Simulation summary

bare Ni(111) surface, surface Ni atom (bonded to H and 9 Ni, and to N of the adsorbate; 0.2 Å above the adsorbate-free surface's top heavy atom) beside the adsorbed product of the step N2H4 → NHNH2* + H* (N2H4 dissociates at a bond to H), coverage 1.20 per nm²
functional: r2SCAN+rVV10
remark: the product may have lower forms
d(Ni–H): 1.71 Å
min. Ni-Ni bond distance: 2.44 Å
maximum bond distance r_max(Ni–Ni): 2.57 Å
Ni(surface)-N(adsorbate) bond distance: 1.95 Å